Task: estimate the LDA result for Ag3Cu in I4/mmm, tetragonal.
Answer: enthalpy of formation 0.07 eV atom⁻¹

Q: What does HSE give for Ca2HgZn3O6 in P3m1?
A: The enthalpy of formation is -1.66 eV atom⁻¹.

Task: estimate the LDA result for Nb2NiAl3 in P63/mmc, hexagonal.
Answer: enthalpy of formation -0.53 eV atom⁻¹

Q: What does PET-OMat-S (machine-learned potential) give for Mo2NiAl3 in R-3m, rhombohedral?
A: The enthalpy of formation is -0.33 eV atom⁻¹.

Q: What does r²SCAN give for Zr8Fe3Ni in P422, tetragonal?
A: The enthalpy of formation is -0.04 eV atom⁻¹.

Q: What does WC give for LaMgZn2 in Amm2, orthorhombic?
A: The enthalpy of formation is -0.17 eV atom⁻¹.

Q: What does PET-OMat-S (machine-learned potential) give for Cu5AgSi in P4/mmm, tetragonal?
A: The enthalpy of formation is 0.07 eV atom⁻¹.

Q: What does r²SCAN give for Cd2AgInS4 in Cm, monoclinic?
A: The enthalpy of formation is -0.66 eV atom⁻¹.

Task: estimate the r²SCAN result for Ag3Cd2BiO6 in C2/m, monoclinic.
Answer: enthalpy of formation -0.81 eV atom⁻¹

Task: estimate the HSE result for LaAgSi2 in Cmcm, orthorhombic.
Answer: enthalpy of formation -0.59 eV atom⁻¹

Task: estimate the GGA-PBEsol result for ZnHg4SSe4 in Imm2, orthorhombic.
Answer: enthalpy of formation -0.29 eV atom⁻¹

Task: estimate the GGA-PBEsol result for K2MoOF5 in I4mm, tetragonal.
Answer: enthalpy of formation -2.64 eV atom⁻¹

Task: estimate the r²SCAN result for Ta2V2GeSi in P4mm, tetragonal.
Answer: enthalpy of formation -0.53 eV atom⁻¹

Task: estimate the HSE result for BeZnPb2Sb2As2 in P1, triclinic.
Answer: enthalpy of formation -0.03 eV atom⁻¹

Q: What does LDA give for Ga7P2As2Sb3 in R3m, rhombohedral (remark: doubtful: it includes the strain energy of another functional's geometry)?
A: The enthalpy of formation is -0.20 eV atom⁻¹.

Task: estimate the HSE result for Ba2AgAu4Bi3 in P-4m2, tetragonal.
Answer: enthalpy of formation -0.52 eV atom⁻¹